Computed values

With ωB97X-D3(BJ), we obtain for the gas-phase oxygen transfer Ir(C2H4)Cp + N2O → IrO(C2H4)Cp + N2 a change in entropy from reactants to products at 298 K and 1 bar of -3.5 J/(mol K) and a zero-point energy correction to the reaction enthalpy of -3.0 kJ/mol.
Calculations on the exchange reaction AlCl3(g) + AlH(CH3)2(g) → AlHCl2(g) + Al(CH3)2Cl(g) with ωB97X-D3(BJ) yield a change in entropy from reactants to products at 298 K and 1 bar of 7.4 J/(mol K) and a zero-point energy correction to the reaction enthalpy of 1.6 kJ/mol.
With ωB97X-D3(BJ), we obtain for the gas-phase oxidative addition RhCp(CO) + SiH2Cl2 → RhH(SiHCl2)Cp(CO) a change in entropy from reactants to products at 298 K and 1 bar of -183.1 J/(mol K) and a zero-point energy correction to the reaction enthalpy of 8.7 kJ/mol.
With ωB97X-D3(BJ), we obtain for the gas-phase protolysis AlCl3 + CH3OH → Al(CH3O)Cl2 + HCl a change in entropy from reactants to products at 298 K and 1 bar of -1.7 J/(mol K) and a zero-point energy correction to the reaction enthalpy of -9.8 kJ/mol.
With ωB97X-D3(BJ), we obtain for the gas-phase insertion Co(tmeda)Cl2 + SiCl2 → Co(SiCl3)(tmeda)Cl (tmeda: tetramethylethylenediamine) a change in entropy from reactants to products at 298 K and 1 bar of -176.7 J/(mol K) and a zero-point energy correction to the reaction enthalpy of 6.0 kJ/mol.
Calculations on the gas-phase silylation Pt(acac)2 + SiH4 → Pt(SiH3)(acac) + Hacac (Hacac: acetylacetone (enol), acac: acetylacetonate) with ωB97X-D3(BJ) (remark: a species has a lower, rearranged form) yield a change in entropy from reactants to products at 298 K and 1 bar of 84.1 J/(mol K) and a zero-point energy correction to the reaction enthalpy of -0.6 kJ/mol.
Calculations on the gas-phase reaction HfCpCl3 + Si(NH2)4 → Hf(NH2)Cl3 + Si(NH2)3(cyclo[CHCHCHCHCH]) (second reactant: a molecular model of an amino group; surface modeled: silicon nitride) with ωB97X-D3(BJ) yield a change in entropy from reactants to products at 298 K and 1 bar of 62.1 J/(mol K) and a zero-point energy correction to the reaction enthalpy of -11.4 kJ/mol.
With ωB97X-D3(BJ), we obtain for the exchange reaction NbI5(g) + Si2H6(g) → NbHI4(g) + SiH3SiH2I(g) a change in entropy from reactants to products at 298 K and 1 bar of 25.2 J/(mol K) and a zero-point energy correction to the reaction enthalpy of 2.6 kJ/mol.
With ωB97X-D3(BJ), we obtain for the abstraction reaction InF3 + H → InF2 + HF in the gas phase a change in entropy from reactants to products at 298 K and 1 bar of 41.2 J/(mol K) and a zero-point energy correction to the reaction enthalpy of 18.4 kJ/mol.
Calculations on the exchange reaction NbBr5(g) + Al(CH3)3(g) → Nb(CH3)Br4(g) + Al(CH3)2Br(g) with ωB97X-D3(BJ) yield a change in entropy from reactants to products at 298 K and 1 bar of 15.7 J/(mol K) and a zero-point energy correction to the reaction enthalpy of 3.6 kJ/mol.
With ωB97X-D3(BJ), we obtain for the bimolecular gas-phase addition step N2H4 + MoO2Br2 → MoO(NH2NH)(OH)Br2 a change in entropy from reactants to products at 298 K and 1 bar of -175.7 J/(mol K) and a zero-point energy correction to the reaction enthalpy of 5.8 kJ/mol.
Calculations on the exchange reaction TaF5(g) + Al(C2H5)3(g) → Ta(C2H5)F4(g) + Al(C2H5)2F(g) with ωB97X-D3(BJ) yield a change in entropy from reactants to products at 298 K and 1 bar of 20.9 J/(mol K) and a zero-point energy correction to the reaction enthalpy of 1.7 kJ/mol.
With ωB97X-D3(BJ), we obtain for the gas-phase ligand exchange TaF5 + BCl3 → TaClF4 + BCl2F a change in entropy from reactants to products at 298 K and 1 bar of 16.7 J/(mol K) and a zero-point energy correction to the reaction enthalpy of 1.7 kJ/mol.
Calculations on the gas-phase ligand exchange Ir(acac)(CO)2 + AlH3 → IrH(CO)2 + AlH2(acac) (acac: acetylacetonate) with ωB97X-D3(BJ) yield a change in entropy from reactants to products at 298 K and 1 bar of 40.9 J/(mol K) and a zero-point energy correction to the reaction enthalpy of 5.7 kJ/mol.
With ωB97X-D3(BJ), we obtain for the exchange reaction AlCl3(g) + AlI3(g) → AlCl2I(g) + AlClI2(g) a change in entropy from reactants to products at 298 K and 1 bar of 20.9 J/(mol K) and a zero-point energy correction to the reaction enthalpy of 0.0 kJ/mol.
Calculations on the gas-phase insertion AlCl3 + SiF2 → Al(SiClF2)Cl2 with ωB97X-D3(BJ) yield a change in entropy from reactants to products at 298 K and 1 bar of -142.2 J/(mol K) and a zero-point energy correction to the reaction enthalpy of 6.9 kJ/mol.